Relaxed structures from a DFT study of a Ga vacancy near the interface of SiO2 on the polar faces of GaN

They can include metastable forms and reference structures, such as a clean host or a free molecule. Learned potentials proposed many of the starting structures, and made any amorphous part.

A periodic cell (Ga78H6N75O73Si33, charge -1), relaxed in r2SCAN:
265
Lattice="11.4786 0 0 -0.4415 11.4701 0 0.483 -0.349 25.1699" pbc="T T T"
N 2.26 8.8 0.418
N 8.438 7.161 0.511
N 4.582 11.075 0.594
N 9.371 4.122 0.702
N 0.079 6.437 0.726
N 5.382 7.961 0.735
N 0.981 3.404 0.842
N 6.213 4.859 0.822
N 3.227 5.7 0.797
N 7.69 10.306 0.837
N 1.874 0.399 0.862
N 10.29 1.123 0.929
N 7.192 1.857 0.892
N 10.677 9.519 0.856
N 4.09 2.647 0.961
Ga 8.011 5.395 1.253
Ga 1.845 7.033 1.258
Ga 10.21 7.693 1.284
Ga 4.043 9.311 1.27
Ga 6.734 0.044 1.415
Ga 3.709 0.804 1.389
Ga 2.743 3.921 1.409
Ga 11.109 4.688 1.365
Ga 7.152 8.503 1.425
Ga 1.006 10.027 1.352
Ga 0.543 1.637 1.513
Ga 8.96 2.375 1.451
Ga 5.864 3.107 1.496
Ga 9.403 10.825 1.538
Ga 4.994 6.224 1.561
N 3.952 9.353 3.147
N 8.101 5.431 3.236
N 1.845 7.01 3.228
N 2.712 3.849 3.336
N 11.147 4.664 3.325
N 10.239 7.713 3.271
N 7.255 8.48 3.287
N 0.96 10.012 3.313
N 6.738 0.026 3.376
N 3.67 0.832 3.367
N 0.557 1.601 3.436
N 8.942 2.377 3.407
N 5.876 3.034 3.405
N 4.944 6.039 3.526
N 9.37 10.798 3.464
Ga 3.078 5.661 3.823
Ga 6.398 4.811 3.857
Ga 0.092 6.481 3.893
Ga 8.449 7.231 3.931
Ga 2.373 8.777 3.904
Ga 1.905 0.305 3.961
Ga 10.268 1.099 4.035
Ga 7.192 1.78 4.012
Ga 4.078 2.608 3.971
Ga 0.968 3.389 3.989
Ga 9.383 4.179 3.957
Ga 10.697 9.488 3.954
Ga 7.576 10.167 3.998
Ga 4.528 10.928 3.955
Ga 4.984 6.212 5.589
N 6.373 4.896 5.827
N 3.136 5.703 5.786
N 1.902 0.345 5.935
N 4.096 2.635 5.933
N 0.992 3.416 5.933
N 9.385 4.201 5.919
N 0.11 6.5 5.877
N 8.482 7.246 5.934
N 2.38 8.794 5.905
N 10.74 9.529 5.928
N 10.278 1.112 5.997
N 7.184 1.841 5.964
N 7.585 10.199 6
N 4.564 10.941 5.974
Ga 3.678 0.826 6.53
Ga 8.945 2.415 6.539
Ga 5.874 3.177 6.507
Ga 2.77 3.956 6.484
Ga 11.155 4.713 6.508
Ga 1.901 7.016 6.454
Ga 10.259 7.766 6.535
Ga 6.754 0.062 6.597
Ga 0.596 1.632 6.562
Ga 8.061 5.476 6.552
Ga 1.022 10.044 6.563
Ga 9.389 10.771 6.566
Ga 4.085 9.204 6.744
Ga 7.196 8.439 6.752
N 5.326 7.54 6.902
N 5.102 6.665 8.306
N 2.793 4.106 8.426
N 1.939 7.128 8.396
N 3.675 0.97 8.493
N 0.65 1.724 8.545
N 8.959 2.485 8.484
N 5.881 3.32 8.468
N 11.172 4.766 8.46
N 8.099 5.568 8.538
N 10.293 7.839 8.501
N 9.471 10.87 8.531
N 6.792 0.197 8.567
N 1.037 10.133 8.56
N 7.288 8.651 8.688
N 4.127 9.43 8.692
Ga 10.31 1.219 9.048
Ga 4.089 2.801 9.009
Ga 3.296 5.914 8.988
Ga 0.19 6.57 8.986
Ga 7.193 2.016 9.133
Ga 1.048 3.554 9.104
Ga 9.414 4.253 9.121
Ga 6.313 5.12 9.082
Ga 1.956 0.431 9.195
Ga 8.573 7.334 9.246
Ga 2.34 8.856 9.19
Ga 10.771 9.587 9.215
Ga 7.727 10.439 9.241
Ga 4.569 11.237 9.172
Ga 5.532 8.23 9.345
N 4.034 2.833 10.897
N 3.342 5.889 10.933
N 0.267 6.592 10.862
N 10.318 1.246 10.96
N 7.169 2.031 11.095
N 0.998 3.565 11.129
N 9.409 4.249 11.069
N 6.247 5.071 11.147
N 2.393 8.876 11.138
N 4.565 11.251 11.14
N 8.558 7.334 11.224
N 10.819 9.54 11.236
N 7.774 10.461 11.184
N 1.981 0.47 11.303
N 5.522 8.167 11.321
Ga 0.57 1.736 11.496
Ga 4.142 9.453 11.531
Ga 5.76 3.22 11.644
Ga 11.153 4.914 11.586
Ga 8.972 2.466 11.71
Ga 2.817 4.138 11.683
Ga 8.053 5.505 11.729
Ga 1.968 7.047 11.728
Ga 10.402 7.663 11.683
Ga 6.825 0.244 11.764
Ga 3.791 1.144 11.756
Ga 9.572 10.949 11.753
Ga 4.96 6.357 11.935
Ga 7.327 8.703 11.947
Ga 1.088 10.096 11.946
O 10.674 6.051 13.073
O 4.875 2.083 13.172
H 2.863 4.167 13.211
H 1.833 6.806 13.229
O 10.77 0.074 13.343
O 8.888 1.937 13.443
O 8.191 5.311 13.519
O 6.114 11.265 13.468
O 7.437 8.979 13.749
O 1.384 9.709 13.684
O 4.785 6.37 13.765
Si 9.607 5.579 14.225
Si 9.728 0.866 14.322
Si 6.989 10.364 14.477
Si 4.925 2.429 14.782
O 6.04 3.625 14.862
O 3.166 8.088 14.901
O 10.096 4.236 14.957
Si 2.322 9.471 14.956
O 3.429 10.671 14.974
O 8.301 11.212 14.964
Si 3.92 6.67 15.102
O 3.465 2.928 15.269
O 2.793 5.495 15.319
O 9.605 6.82 15.267
O 10.559 1.669 15.463
O 5.362 1.193 15.722
O 0.943 3.518 15.671
O 5.96 10.183 15.731
Si 10.857 3.192 15.926
Si 2.461 4.025 15.914
O 7.362 5.804 16.013
Si 4.634 11.081 15.988
Si 6.761 4.284 16.159
O 1.483 9.492 16.322
Si 8.5 6.917 16.431
O 4.777 6.763 16.518
O 7.872 3.249 16.7
O 8.145 8.487 16.663
O 10.452 9.85 16.873
O 5.6 4.416 17.288
O 10.317 3.331 17.468
O 2.615 4.077 17.5
Si 0.443 9.556 17.53
Si 8.97 9.619 17.502
O 4.144 10.815 17.502
O 8.044 10.927 17.705
Si 5.248 5.909 17.84
O 9.098 6.432 17.854
Si 8.788 3.164 18.047
O 0.46 8.133 18.325
O 0.878 10.765 18.538
O 6.581 6.405 18.666
O 8.539 1.781 18.829
Si 2.723 4.831 18.911
O 4.037 5.789 18.899
Si 4.825 -0.204 19.041
Si 7.964 0.28 19.015
O 9.324 9.157 19.02
O 8.319 4.331 19.08
Si 8.114 5.943 19.053
O 6.373 0.241 19.155
O 1.43 5.766 19.18
O 3.951 1.137 19.296
Si 0.952 7.257 19.604
O 2.871 3.626 19.957
O 3.981 10.01 20.008
Si 1.161 -0.174 20.074
O 2.234 8.005 20.236
O 1.611 1.366 20.303
Si 3.092 2.07 20.315
O 8.571 6.593 20.445
Si 9.395 10.064 20.373
O 8.11 11.042 20.356
O 10.655 11.07 20.475
O 11.199 7.067 20.657
Si 2.835 9.329 20.956
O 1.641 10.418 21.06
Si 9.74 7.313 21.315
O 9.472 8.905 21.478
O 3.94 2.157 21.681
O 5.335 -0.011 22.337
O 3.216 8.874 22.468
Si 4.815 1.424 22.818
O 9.613 6.69 22.821
O 11.032 4.542 23.529
O 1.098 7.582 23.478
O 5.7 8.897 23.451
O 6.026 2.194 23.581
O 9.782 2.166 23.61
O 4.886 4.41 23.555
O 8.332 4.333 23.666
O 2.313 4.983 23.655
O 6.948 6.505 23.686
O 7.778 -0.305 23.768
O 1.1 1.128 23.751
O 4.253 6.854 23.833
Si 2.258 8.641 23.791
O 8.3 8.589 23.804
Ga 5.585 10.648 23.799
O 9.895 10.589 23.825
O 3.67 0.976 23.942
Ga 0.732 5.846 23.948
O 1.611 10.144 23.862
Ga 6.57 3.971 24.023
Si 8.5 7.012 23.964
Ga 10.836 0.823 24.13
Si 9.776 3.702 24.054
Si 5.711 7.5 24.147
Si 3.768 5.337 24.169
Si 8.423 10.114 24.249
Si 2.292 0.213 24.273
H 7.665 1.448 25.036
H 1.457 2.992 24.99
H 11.096 9.299 25.011
H 4.647 2.297 25.116

A periodic cell (Ga78H6N75O73Si33, charge -1), relaxed in r2SCAN:
265
Lattice="11.4786 0 0 -0.4415 11.4701 0 0.483 -0.349 25.1699" pbc="T T T"
N 2.271 8.868 0.401
N 8.446 7.228 0.504
N 4.594 11.159 0.562
N 9.368 4.207 0.702
N 6.237 4.916 0.738
N 3.207 5.763 0.705
N 0.1 6.504 0.718
N 5.394 8.05 0.673
N 1.884 0.478 0.847
N 10.693 9.585 0.834
N 7.707 10.395 0.816
N 10.306 1.21 0.914
N 7.186 1.959 0.901
N 1.004 3.491 0.858
N 4.103 2.751 0.972
Ga 4.046 9.391 1.187
Ga 7.999 5.463 1.277
Ga 1.869 7.084 1.263
Ga 10.23 7.757 1.271
Ga 7.17 8.582 1.35
Ga 1.018 10.104 1.329
Ga 6.747 0.14 1.382
Ga 3.719 0.904 1.354
Ga 8.967 2.455 1.446
Ga 2.76 4.03 1.449
Ga 11.111 4.76 1.369
Ga 4.985 6.257 1.396
Ga 0.559 1.722 1.508
Ga 5.871 3.228 1.539
Ga 9.431 10.906 1.505
N 3.915 9.486 3.085
N 1.881 7.049 3.248
N 7.362 8.605 3.224
N 6.75 0.139 3.342
N 3.676 0.919 3.335
N 11.135 4.73 3.328
N 8.055 5.503 3.264
N 4.932 6.11 3.271
N 10.253 7.775 3.257
N 0.992 10.079 3.287
N 0.58 1.685 3.427
N 8.948 2.451 3.398
N 2.744 3.979 3.381
N 9.418 10.873 3.427
N 5.871 3.202 3.452
Ga 0.116 6.526 3.914
Ga 2.364 8.811 3.917
Ga 4.551 11.057 3.944
Ga 1.915 0.379 3.961
Ga 10.284 1.184 4.032
Ga 7.187 1.907 4.017
Ga 4.084 2.703 4.007
Ga 0.988 3.482 4.005
Ga 9.362 4.255 3.972
Ga 6.305 5.043 3.999
Ga 3.223 5.794 3.961
Ga 8.47 7.272 3.951
Ga 10.719 9.543 3.951
Ga 7.614 10.308 3.979
N 1.895 0.379 5.92
N 0.992 3.458 5.939
N 9.369 4.243 5.928
N 6.309 4.99 5.946
N 3.223 5.753 5.909
N 0.13 6.518 5.889
N 8.515 7.269 5.916
N 2.35 8.823 5.886
N 10.743 9.554 5.909
N 7.64 10.322 5.937
N 4.546 11.084 5.916
N 10.286 1.164 5.981
N 7.175 1.907 5.956
N 4.077 2.692 5.962
N 5.441 8.024 6.128
Ga 3.657 0.884 6.546
Ga 8.938 2.45 6.545
Ga 11.146 4.73 6.538
Ga 1.915 7.036 6.506
Ga 10.271 7.786 6.54
Ga 4.126 9.291 6.544
Ga 9.411 10.816 6.548
Ga 6.754 0.115 6.567
Ga 0.596 1.667 6.567
Ga 5.86 3.211 6.56
Ga 2.749 3.992 6.56
Ga 8.05 5.51 6.603
Ga 4.986 6.266 6.575
Ga 7.186 8.537 6.569
Ga 1.019 10.073 6.563
N 1.933 7.034 8.441
N 6.768 0.126 8.534
N 3.646 0.893 8.508
N 0.609 1.658 8.53
N 8.924 2.444 8.477
N 5.849 3.212 8.515
N 2.718 3.998 8.507
N 11.142 4.706 8.487
N 10.27 7.787 8.502
N 9.438 10.805 8.506
N 8.036 5.499 8.575
N 4.986 6.236 8.572
N 7.225 8.552 8.57
N 4.119 9.315 8.569
N 1.017 10.082 8.551
Ga 10.271 1.164 9.021
Ga 0.166 6.512 9.005
Ga 7.167 1.933 9.136
Ga 4.052 2.718 9.065
Ga 9.374 4.211 9.138
Ga 2.336 8.786 9.14
Ga 4.548 11.122 9.124
Ga 1.912 0.384 9.218
Ga 0.979 3.449 9.186
Ga 3.215 5.758 9.189
Ga 8.519 7.274 9.212
Ga 5.467 8.013 9.168
Ga 10.75 9.535 9.203
Ga 7.679 10.331 9.178
Ga 6.268 4.968 9.252
N 10.237 1.174 10.904
N 0.229 6.51 10.875
N 3.991 2.748 10.955
N 7.13 1.944 11.091
N 9.361 4.193 11.082
N 3.225 5.752 11.119
N 2.372 8.786 11.097
N 7.745 10.36 11.134
N 4.54 11.142 11.118
N 0.905 3.42 11.216
N 8.517 7.256 11.2
N 5.492 8.036 11.227
N 1.931 0.395 11.288
N 6.222 4.941 11.273
N 10.796 9.478 11.254
Ga 4.135 9.323 11.456
Ga 11.11 4.83 11.608
Ga 6.801 0.149 11.709
Ga 3.749 1.033 11.734
Ga 0.441 1.566 11.698
Ga 8.925 2.404 11.675
Ga 5.724 3.107 11.731
Ga 10.356 7.589 11.67
Ga 9.542 10.896 11.687
Ga 2.722 3.985 11.801
Ga 8.022 5.436 11.781
Ga 1.896 6.991 11.793
Ga 7.27 8.607 11.89
Ga 1.101 10.023 11.916
Ga 4.92 6.261 11.956
O 10.65 6.018 13.071
O 10.958 0.307 13.201
O 4.888 2.04 13.217
H 2.725 3.914 13.326
H 1.681 6.937 13.303
O 8.947 1.987 13.445
O 6.653 -0.152 13.458
O 8.191 5.29 13.575
O 7.398 8.935 13.691
O 1.469 9.768 13.669
O 4.806 6.364 13.79
Si 9.827 0.917 14.263
Si 9.615 5.567 14.25
Si 7.073 10.355 14.411
Si 4.968 2.421 14.815
O 8.498 11.115 14.77
O 6.068 3.635 14.879
O 3.177 8.082 14.913
Si 2.391 9.496 14.944
O 10.139 4.244 14.992
O 3.545 10.65 14.967
Si 3.938 6.669 15.116
O 3.52 2.912 15.343
O 2.817 5.487 15.322
O 9.631 6.826 15.274
O 10.587 1.668 15.48
O 0.987 3.492 15.689
O 6.1 10.234 15.72
O 5.44 1.201 15.755
Si 10.899 3.193 15.947
Si 2.498 4.022 15.929
O 7.374 5.843 16.035
Si 4.739 11.081 15.984
Si 6.786 4.314 16.165
O 1.537 9.559 16.305
Si 8.526 6.947 16.434
O 4.79 6.779 16.535
O 8.189 8.525 16.649
O 7.915 3.296 16.708
O 10.498 9.881 16.851
O 5.632 4.439 17.305
O 10.361 3.337 17.488
O 2.632 4.114 17.515
Si 0.492 9.598 17.506
Si 9.018 9.657 17.481
O 4.228 10.803 17.493
O 8.104 10.98 17.677
Si 5.276 5.932 17.854
O 9.123 6.474 17.863
Si 8.826 3.203 18.055
O 0.511 8.176 18.305
O 0.912 10.807 18.519
O 6.608 6.433 18.683
O 8.568 1.821 18.834
Si 2.748 4.871 18.917
O 4.068 5.821 18.917
Si 4.869 -0.175 19.025
Si 8.003 0.317 18.993
O 9.367 9.198 19.002
O 6.413 0.279 19.142
O 8.365 4.369 19.093
Si 8.143 5.978 19.06
O 1.458 5.81 19.187
O 3.983 1.163 19.276
Si 0.987 7.304 19.592
O 2.897 3.664 19.958
O 4.019 10.051 20.007
Si 1.189 -0.13 20.051
O 2.267 8.051 20.232
O 1.638 1.41 20.275
Si 3.12 2.105 20.289
O 8.139 11.073 20.335
Si 9.429 10.106 20.353
O 8.602 6.635 20.452
O 10.684 11.116 20.456
O 11.231 7.127 20.645
Si 2.862 9.38 20.944
O 1.669 10.468 21.042
Si 9.774 7.366 21.304
O 9.499 8.957 21.468
O 3.953 2.202 21.663
O 5.338 0.051 22.32
O 3.226 8.937 22.466
Si 4.827 1.488 22.806
O 9.655 6.759 22.82
O 5.73 8.976 23.383
O 4.904 4.472 23.5
O 11.053 4.604 23.538
O 2.318 5.076 23.543
O 1.087 7.667 23.482
O 6.046 2.25 23.562
O 9.781 2.242 23.615
O 8.353 4.413 23.618
O 6.975 6.582 23.645
O 7.799 -0.23 23.747
O 1.117 1.214 23.735
O 4.283 6.92 23.779
Si 2.256 8.717 23.776
O 8.331 8.658 23.806
Ga 5.611 10.719 23.766
O 9.919 10.671 23.809
O 3.689 1.053 23.944
Ga 0.748 5.917 23.932
Si 8.526 7.074 23.945
O 1.623 10.225 23.851
Si 9.782 3.781 24.049
Ga 6.592 4.023 23.974
Ga 10.854 0.909 24.116
Si 3.769 5.401 24.086
Si 5.734 7.579 24.076
Si 8.448 10.193 24.226
Si 2.304 0.295 24.26
H 7.64 1.584 25.045
H 1.496 3.087 25.004
H 11.117 9.353 24.987
H 4.667 2.429 25.127

A periodic cell (Ga78H6N75O73Si33, charge +1), relaxed in r2SCAN:
265
Lattice="11.4786 0 0 -0.4415 11.4701 0 0.483 -0.349 25.1699" pbc="T T T"
N 2.245 8.858 0.367
N 8.431 7.146 0.471
N 5.339 8.09 0.458
N 4.584 11.138 0.506
N 9.404 4.149 0.686
N 6.255 4.908 0.742
N 3.233 5.794 0.709
N 0.09 6.486 0.7
N 1.887 0.459 0.824
N 1.026 3.477 0.836
N 10.685 9.553 0.824
N 10.308 1.169 0.897
N 7.188 1.939 0.892
N 4.104 2.738 0.939
N 7.696 10.323 0.875
Ga 7.098 8.514 1.089
Ga 5.029 6.323 1.158
Ga 1.85 7.101 1.219
Ga 10.212 7.731 1.224
Ga 4.011 9.396 1.168
Ga 6.722 0.113 1.328
Ga 3.716 0.884 1.329
Ga 11.135 4.736 1.348
Ga 8.051 5.385 1.259
Ga 1.014 10.093 1.32
Ga 8.979 2.41 1.434
Ga 2.779 4.028 1.397
Ga 0.568 1.701 1.47
Ga 5.863 3.207 1.502
Ga 9.441 10.874 1.484
N 6.786 7.606 2.935
N 5.91 6.728 2.968
N 3.964 9.426 3.055
N 1.855 7.076 3.217
N 10.168 7.784 3.227
N 6.719 0.148 3.309
N 3.684 0.935 3.313
N 2.799 4.011 3.34
N 11.191 4.714 3.31
N 8.194 5.367 3.257
N 0.967 10.07 3.276
N 0.596 1.674 3.395
N 8.962 2.391 3.388
N 5.861 3.262 3.419
N 9.399 10.831 3.412
Ga 0.059 6.536 3.905
Ga 2.4 8.855 3.9
Ga 4.506 11.009 3.922
Ga 1.931 0.363 3.95
Ga 10.328 1.171 4.035
Ga 7.17 1.949 4.01
Ga 4.095 2.687 4.014
Ga 1.011 3.447 3.996
Ga 9.462 4.157 3.993
Ga 6.471 4.982 4.034
Ga 8.528 7.117 3.994
Ga 10.729 9.53 3.969
Ga 2.885 5.741 4.061
Ga 7.668 10.662 4.117
N 1.898 0.38 5.905
N 7.174 1.911 5.938
N 1.015 3.458 5.92
N 9.392 4.224 5.931
N 6.319 4.998 5.932
N 3.229 5.764 5.896
N 0.129 6.52 5.867
N 8.509 7.264 5.905
N 2.355 8.834 5.869
N 10.746 9.549 5.909
N 4.542 11.083 5.896
N 10.297 1.151 5.971
N 4.086 2.694 5.951
N 5.441 8.037 5.99
N 7.641 10.334 5.956
Ga 1.905 7.077 6.527
Ga 4.152 9.273 6.544
Ga 6.712 0.132 6.602
Ga 3.659 0.875 6.554
Ga 0.61 1.663 6.582
Ga 8.944 2.434 6.562
Ga 5.858 3.213 6.579
Ga 2.764 3.974 6.589
Ga 11.167 4.725 6.553
Ga 8.071 5.494 6.632
Ga 5.015 6.323 6.575
Ga 10.273 7.789 6.562
Ga 7.14 8.52 6.577
Ga 1.033 10.077 6.576
Ga 9.443 10.81 6.594
N 1.935 7.04 8.438
N 6.765 0.132 8.539
N 3.648 0.897 8.504
N 0.613 1.663 8.528
N 8.926 2.441 8.478
N 5.853 3.219 8.512
N 2.724 4.003 8.51
N 11.153 4.707 8.485
N 10.271 7.787 8.5
N 9.443 10.806 8.519
N 8.042 5.499 8.574
N 4.991 6.244 8.552
N 7.225 8.556 8.555
N 4.123 9.319 8.559
N 1.019 10.086 8.552
Ga 10.278 1.168 9.043
Ga 0.169 6.513 9.022
Ga 4.057 2.716 9.082
Ga 4.54 11.119 9.146
Ga 1.916 0.389 9.242
Ga 7.169 1.939 9.158
Ga 0.983 3.45 9.213
Ga 9.383 4.21 9.152
Ga 3.225 5.767 9.199
Ga 8.518 7.282 9.227
Ga 5.464 8.023 9.187
Ga 2.347 8.796 9.155
Ga 10.759 9.533 9.232
Ga 7.678 10.331 9.194
Ga 6.264 4.976 9.267
N 10.239 1.18 10.912
N 0.231 6.515 10.88
N 3.992 2.754 10.96
N 7.131 1.952 11.097
N 9.364 4.199 11.083
N 3.226 5.76 11.117
N 2.376 8.792 11.102
N 7.746 10.365 11.136
N 4.54 11.148 11.125
N 0.906 3.422 11.226
N 8.517 7.263 11.196
N 5.493 8.044 11.225
N 1.935 0.403 11.291
N 6.221 4.948 11.271
N 10.796 9.481 11.262
Ga 4.137 9.332 11.486
Ga 11.113 4.838 11.626
Ga 6.803 0.155 11.723
Ga 0.439 1.563 11.735
Ga 8.927 2.411 11.689
Ga 10.357 7.586 11.697
Ga 9.543 10.902 11.704
Ga 3.755 1.043 11.763
Ga 5.724 3.114 11.751
Ga 2.725 3.994 11.812
Ga 8.022 5.443 11.788
Ga 1.899 6.996 11.807
Ga 7.271 8.612 11.903
Ga 1.104 10.03 11.929
Ga 4.918 6.27 11.969
O 10.635 6.042 13.068
O 10.974 0.333 13.202
O 4.886 2.041 13.218
H 2.738 3.927 13.335
H 1.676 6.935 13.313
O 8.945 1.988 13.449
O 6.657 -0.157 13.463
O 8.188 5.297 13.575
O 7.407 8.935 13.695
O 1.472 9.783 13.673
O 4.794 6.397 13.79
Si 9.832 0.928 14.275
Si 9.608 5.58 14.259
Si 7.082 10.355 14.42
Si 4.967 2.43 14.823
O 8.514 11.113 14.758
O 6.062 3.647 14.87
O 3.146 8.087 14.931
O 10.147 4.251 14.975
Si 2.392 9.517 14.954
O 3.566 10.653 14.952
Si 3.926 6.684 15.126
O 3.516 2.913 15.342
O 2.821 5.488 15.322
O 9.626 6.84 15.276
O 10.586 1.681 15.489
O 0.987 3.501 15.687
O 6.111 10.242 15.728
O 5.45 1.208 15.752
Si 10.9 3.208 15.95
Si 2.497 4.026 15.935
O 7.371 5.855 16.032
Si 4.748 11.089 15.982
Si 6.78 4.327 16.162
O 1.54 9.63 16.31
Si 8.52 6.96 16.438
O 4.786 6.798 16.536
O 7.908 3.309 16.705
O 8.188 8.536 16.661
O 10.491 9.898 16.85
O 5.622 4.452 17.297
O 10.355 3.361 17.485
O 2.627 4.117 17.521
Si 0.486 9.634 17.504
Si 9.017 9.669 17.491
O 4.225 10.822 17.489
O 8.097 10.986 17.688
Si 5.268 5.945 17.851
O 9.12 6.483 17.865
Si 8.821 3.216 18.051
O 0.532 8.203 18.286
O 0.876 10.835 18.54
O 6.599 6.443 18.682
O 8.572 1.834 18.834
Si 2.742 4.887 18.916
O 4.062 5.834 18.917
Si 4.864 -0.152 19.017
Si 7.995 0.336 18.993
O 9.383 9.219 19.017
O 6.404 0.307 19.146
O 8.354 4.376 19.095
Si 8.131 5.983 19.051
O 1.454 5.83 19.188
O 3.966 1.178 19.28
Si 0.991 7.33 19.572
O 2.885 3.688 19.972
O 4.016 10.072 20.004
Si 1.17 -0.105 20.069
O 2.262 8.068 20.247
O 1.623 1.434 20.301
Si 3.106 2.127 20.285
O 8.127 11.095 20.344
O 8.586 6.643 20.448
Si 9.415 10.126 20.367
O 10.677 11.124 20.519
O 11.224 7.176 20.623
Si 2.855 9.409 20.93
O 1.668 10.498 21.053
Si 9.764 7.391 21.264
O 9.444 8.969 21.491
O 3.952 2.226 21.664
O 5.37 0.069 22.27
O 3.206 8.985 22.475
Si 4.828 1.483 22.775
O 9.678 6.748 22.786
O 5.765 8.958 23.144
O 4.904 4.443 23.548
O 11.062 4.562 23.518
O 6.946 6.534 23.534
O 1.07 7.642 23.452
O 6.056 2.235 23.553
O 9.741 2.202 23.609
O 2.298 5.023 23.597
O 4.249 6.897 23.646
O 1.1 1.217 23.743
O 8.378 4.448 23.659
Si 2.211 8.723 23.744
Ga 5.592 10.666 23.685
O 7.786 -0.292 23.821
O 1.539 10.211 23.85
O 9.907 10.612 23.844
O 3.69 1.008 23.909
Ga 6.608 3.992 23.927
Ga 0.726 5.904 23.891
Si 8.512 6.959 23.876
Si 5.703 7.582 23.872
O 8.293 8.569 23.892
Si 9.801 3.741 24.034
Si 3.759 5.398 24.048
Ga 10.838 0.87 24.082
Si 2.292 0.278 24.231
Si 8.442 10.121 24.238
H 7.644 1.569 25.035
H 1.514 3.075 24.981
H 11.12 9.335 24.978
H 4.672 2.408 25.093
